IrO(PO4) [C2/c]; r²SCAN; formation energy per atom: -1.50 eV/atom
BaGdO2 (barium gadolinium oxide) [R-3m, rhombohedral]; r²SCAN; vibrational free energy at 50 K: 40 meV atom⁻¹; vibrational free energy at 100 K: 37 meV atom⁻¹; vibrational free energy at 200 K: 21 meV atom⁻¹; vibrational free energy at 298 K: -5 meV atom⁻¹; vibrational free energy at 600 K: -124 meV atom⁻¹; vibrational free energy at 1000 K: -342 meV atom⁻¹
AgAlCr4S8 [F-43m]; r²SCAN; one-dimensional rms displacement of Ag atoms at 0 K: 0.043 Å; one-dimensional rms displacement of Al atoms at 0 K: 0.050 Å; one-dimensional rms displacement of Cr atoms at 0 K: 0.042 Å; one-dimensional rms displacement of S atoms at 0 K: 0.048 Å
scheelite-type LuVO4 [I41/a], holes; r²SCAN with spin–orbit coupling; thermopower at 300 K for a doping level of 1e+18 cm⁻³: 725 μV K⁻¹; thermopower at 300 K for a doping level of 1e+19 cm⁻³: 527 μV K⁻¹; thermopower at 300 K for a doping level of 1e+20 cm⁻³: 332 μV K⁻¹; thermopower at 300 K for a doping level of 1e+21 cm⁻³: 156 μV K⁻¹
Gd3AlVS7 (gadolinium aluminum vanadium sulfide) [P63, hexagonal]; r²SCAN; rms vibrational amplitude of sulfur in the c direction at 298 K: 0.086 Å; square root of the mean-square displacement (MSD) of S along an axis normal to c at 298 K: 0.088 Å
LaPt2B (lanthanum platinum boride) [P6222, hexagonal]; r²SCAN (remark: without LO-TO splitting); top zone-centre optical mode: 605 cm⁻¹
barium metatantalate [Pbam, orthorhombic], absolute temperature 300 K; r²SCAN; force from third-order IFCs as % of that from second-order IFCs at classical thermal displacements: 14; four-phonon share of heat-carrying phonon scattering in per cent: 7; coherence contribution to lattice thermal conductivity in percent: 11
K5Te3 (potassium telluride) [I4/m, tetragonal]; r²SCAN+rVV10 (remark: without LO-TO splitting); top zone-centre optical mode: 182 cm⁻¹